Ba3 Fe1 N3 [P6_3/m, #176], substitutional C impurity at the N site, substituted fraction x = 1/12 | DFT-LDA (remark: doubtful: it includes the strain energy of another functional's geometry) | substitution energy: 3.03 eV
(001)-oriented LiScSi2O6 clinopyroxene surface [C2/c, #15], 5.0 Å thin film | DFT (PBEsol) | surface energy: 1.38 J/m2
C15 NbCo2 [Fd-3m], Cd substituting for Nb, 1 in 8 | TM (remark: doubtful: it includes the strain energy of another functional's geometry) | substitution energy: 1.38 eV
Sc2InN3 [P4/mmm], Se substituting for N (next to 1 In and 5 Sc), 1 in 24 | r2SCAN meta-GGA | lattice constant a: 3.248 Å | lattice constant c: 13.86 Å | mean distance from the doped site to its 6 nearest neighbours: 2.493 Å | change in volume per atom: 3.024 %